tetragonal PbTiO3 (space group P4mm), Li on Pb's site | HSE06 hybrid DFT (remark: not checked against measurements) | highest stable charge 0.00 e | lowest stable charge -1 e